rhombohedral GeSb2Te4 [R3m], substitutional gallium on the germanium site, in the growth that favours it most; r2SCAN+rVV10 with HSE06 band edges (remark: further charges may be stable); formation energy with Fermi level at valence band top (charge +1) 0.46 eV; formation energy with Fermi level at valence band top (charge 0) 0.53 eV; formation energy with Fermi level at valence band top (charge -1) 0.53 eV